Formula, Space group, Case, Functional, Remark, Surface energy [J/m²]
Na2CdSnSe4 (010), C2/m, 9.9 Å thin film, GGA-PBEsol, -, 0.39
cubic ScN (001), -, 13.6 Å thin film, GGA-PBEsol, doubtful: it includes the strain energy of another functional's geometry, 1.40
AlB2-type ScB2, P6/mmm, "(11-20) surface, 4.7 Å film", PET-OMAD-S (machine-learned potential), -, 3.13
AlBP2, P3m1, "(11-20) surface, 13.9 Å film", GGA-PBEsol, -, 0.54
Ni2AlAs, Pmc21, "(010) surface, 17.0 Å film", MACE-MPA-0 (machine-learned potential), -, 0.88
AgAl3 (001), C2/m, 4.8 Å thin film, EAM (force field), -, 1.06
Pt2Al3, P-3m1, "(10-10) surface, 3.6 Å film", r2SCAN+D3(BJ)-ATM, -, 2.28
ordered PbS0.5Se0.5 (110), P4/mmm, 12.2 Å thin film, MACE-MPA-0 (machine-learned potential), -, 0.13
GaSe (10-10), P63/mmc, 16.3 Å thin film, PET-MAD-S 1.6 (machine-learned potential), -, 0.27
CdZnSSe (11-20), R3m, 4.0 Å thin film, GGA-PBE, doubtful: it includes the strain energy of another functional's geometry, 0.25
CdAl4, R-3m, "(10-11) surface, 5.0 Å film", GGA-PBE, -, 0.65
LiPd (11-20), P-6m2, 5.5 Å thin film, PET-OMat-S (machine-learned potential), -, 1.12